Computed values

## FeZn (P4/mmm), (101) surface plane
DFT-r2SCAN results
surface energy σ: 1.74 J m-2

## Pr2Ni3Ge5 (Ibam), (010) surface, no spin
DFT-r2SCAN results
surface energy σ: 1.05 J m-2

## K6Si2OS6 (P21/c), (12-1) surface
DFT-r2SCAN results
remark: perhaps lowered by a distortion
surface energy σ: 0.36 J m-2

## CaPbTe2 (P4/mmm), (110) surface plane
r²SCAN+rVV10 results
surface energy σ: 0.40 J m-2

## TiMnFe4 (P-3m1), (10-12) surface plane
DFT-r2SCAN results
surface energy σ: 2.19 J m-2

## UN2 (Fm-3m), (110) surface
DFT-r2SCAN results
surface energy σ: 1.51 J m-2

## V6NiGa (Pm-3), (211) surface
DFT-r2SCAN results
surface energy σ: 2.47 J m-2

## Mn2Fe3Cr(PO4)6 (P1), (010) surface
DFT-r2SCAN results
surface energy σ: 0.65 J m-2

## Au2RhIn (P4/mmm), (111) surface plane
DFT-r2SCAN results
surface energy σ: 1.11 J m-2

## ErPbH (P-6m2), (10-11) surface
r²SCAN+rVV10 results
surface energy σ: 1.17 J m-2

## Y2Si3O3N4 (P-421m), (102) surface
DFT-r2SCAN results
surface energy σ: 1.83 J m-2

## Ti4Tc3Pt (Pmmm), (112) surface plane
DFT-r2SCAN results
surface energy σ: 2.65 J m-2

## MnFeB (C2/m), (100) surface plane
DFT-r2SCAN results
surface energy σ: 2.31 J m-2

## MnNi2 (P4/mmm), (001) surface plane
DFT-r2SCAN results
surface energy σ: 2.46 J m-2

## C15 LaOs2 (Fd-3m), (100) surface plane
DFT-r2SCAN results
surface energy σ: 1.58 J m-2

## Fe3Co4Si (I4/mmm), (114) surface plane
DFT-r2SCAN results
surface energy σ: 2.51 J m-2